Calculated properties

Compound, Space group, Case, Theory, Formation energy [eV/atom], experimental value
Nb2KRbO6, Imm2, spin-restricted, r2SCANh, -2.7, -
NiCs2O3, C2/m, -, DFT (r2SCAN), -1.2, -
CdNaKTe2, P-4m2, -, HSEsol, -0.9, -
HfPb2O4, I4/mmm, -, hybrid DFT (HSE06), -2.0, -
TlCsI4, P6222, -, DFT-PBE, -0.7, -
CaNiO3, P63/mmc, -, r2SCAN+U, -1.8, -
LiSr2ReO6, P21/c, -, DFT (r2SCAN), -2.6, -
La2BaI8, C2/m, -, DFT (r2SCAN), -1.8, -
NbRbS2, P63/mmc, -, DFT (r2SCAN), -1.3, -
Y2NCl3, C2/c, -, hybrid DFT (HSE06), -2.3, -
KAg3Bi2O6, C2, -, DFT (r2SCAN), -0.9, -
KNiPO4·3H2O, P3, -, r2SCAN+U+rVV10, -1.6, -
Mn(HCO3)2, P21/c, -, r2SCAN+U+rVV10, -1.5, -
Pb4PdMg7, P-43m, -, DFT (r2SCAN), -0.1, -
RhAl3O6, P-1, spin-restricted, r2SCAN+rVV10, -2.7, -
Pd4NiSrSb3, Cmc21, spin-restricted, DFT (r2SCAN), -0.6, -
W3MnB4, Pmm2, -, DFT (r2SCAN), -0.4, -
YCs3Br6, P21/c, -, r2SCAN+rVV10, -2.1, -
Ti2NaO4, Imma, -, DFT (r2SCAN), -2.9, -
La2ThMnO, P4/mmm, -, DFT (r2SCAN), -1.1, -
GdCoN6H12, R-3, -, r2SCAN+rVV10, -0.4, -
InZnSc2, Fm-3m, -, DFT (r2SCAN), -0.5, -
HfMgGdLaO6, P21, -, DFT (r2SCAN), -3.6, -
MoNa2O4, I-42d, -, DFT (r2SCAN), -2.2, "MoNa2O4 (Fd-3m): formation enthalpy -364 kcal/mol, or -2.25 eV/atom (298 K)"
Zn2BaP2, P-3m1, -, DFT-PBE, -0.7, -
FeMnRbS3, C2/c, -, r2SCAN+rVV10, -1.0, -
Mg3OsH6, Cmc21, -, DFT (r2SCAN), -0.3, -
Sc6Y2O3, I4/mmm, -, DFT (r2SCAN), -1.6, -
ScLuS3, Fddd, spin-restricted, DFT (r2SCAN), -2.2, -
Al3Co8Mn5, R-3m, -, DFT (r2SCAN), -0.3, -
VCuO3, Im-3, -, DFT (r2SCAN), -1.8, -
PbICl, Pnma, -, DFT-PBE, -0.9, -